DFT results

When Nb4SiC2As [P-6m2] is calculated with DFT-r2SCAN, the electric field gradient V<sub>zz</sub> at Si is -4.26 ×10²¹ V/m², the Si quadrupolar asymmetry parameter η<sub>Q</sub> is 0.00, the electric field gradient V<sub>zz</sub> at C is 0.15 ×10²¹ V/m², the C quadrupolar asymmetry parameter η<sub>Q</sub> is 0.00, the electric field gradient V<sub>zz</sub> at As is -4.27 ×10²¹ V/m² and the As quadrupolar asymmetry parameter η<sub>Q</sub> is 0.00.
When La3Pd4Ag2 [C2/m] is calculated with DFT-r2SCAN, the electric field gradient V<sub>zz</sub> at Ag is 12.0 ×10²¹ V/m² and the Ag quadrupolar asymmetry parameter η<sub>Q</sub> is 0.48.
We ran r2SCAN+rVV10 on Cs<sub>5</sub>PtBi<sub>2</sub> [R-3m] and found that its electric field gradient V<sub>zz</sub> at Bi is -13.0 ×10²¹ V/m², its Bi quadrupolar asymmetry parameter η<sub>Q</sub> is 0.00, its absolute value of the nuclear quadrupole coupling constant of bismuth is 133 MHz and its maximum bismuth nuclear quadrupole resonance (NQR) frequency is 22.1 MHz.
When HfZrMnRh [P4mm] is calculated with DFT-r2SCAN, the electric field gradient V<sub>zz</sub> at Rh is -5.74 ×10²¹ V/m² and the Rh quadrupolar asymmetry parameter η<sub>Q</sub> is 0.00.
We ran r2SCAN+rVV10 on Ca4P2Te [Fd-3m] and found that its electric field gradient V<sub>zz</sub> at Ca is -0.80 ×10²¹ V/m², its Ca quadrupolar asymmetry parameter η<sub>Q</sub> is 0.00, its absolute value of the nuclear quadrupole coupling constant of calcium is 0.787 MHz, its maximum calcium nuclear quadrupole resonance (NQR) frequency is 0.169 MHz, its electric field gradient V<sub>zz</sub> at P is -1.32 ×10²¹ V/m² and its P quadrupolar asymmetry parameter η<sub>Q</sub> is 0.00.
When MgFe<sub>11</sub>O<sub>18</sub> [P1] is calculated with r2SCAN+U, the electric field gradient V<sub>zz</sub> at Mg is 1.09 ×10²¹ V/m², the Mg quadrupolar asymmetry parameter η<sub>Q</sub> is 0.65, the absolute value of the nuclear quadrupole coupling constant of magnesium is 5.22 MHz and the maximum magnesium nuclear quadrupole resonance (NQR) frequency is 1.47 MHz.
When Pd<sub>8</sub>SbAs<sub>2</sub> [C2/m] is calculated with DFT-r2SCAN, the electric field gradient V<sub>zz</sub> at Sb is 13.2 ×10²¹ V/m², the Sb quadrupolar asymmetry parameter η<sub>Q</sub> is 0.12, the absolute value of the nuclear quadrupole coupling constant of antimony is 173 MHz, the maximum antimony nuclear quadrupole resonance (NQR) frequency is 51.9 MHz, the electric field gradient V<sub>zz</sub> at As is -4.28 ×10²¹ V/m² and the As quadrupolar asymmetry parameter η<sub>Q</sub> is 0.38.
We ran DFT-r2SCAN on La<sub>2</sub>MgAg<sub>4</sub>Zn<sub>3</sub> [P-4m2] and found that its electric field gradient V<sub>zz</sub> at La is 3.69 ×10²¹ V/m², its La quadrupolar asymmetry parameter η<sub>Q</sub> is 0.03, its absolute value of the nuclear quadrupole coupling constant of lanthanum is 18.4 MHz, its maximum lanthanum nuclear quadrupole resonance (NQR) frequency is 3.94 MHz, its electric field gradient V<sub>zz</sub> at Mg is -0.76 ×10²¹ V/m² and its Mg quadrupolar asymmetry parameter η<sub>Q</sub> is 0.00.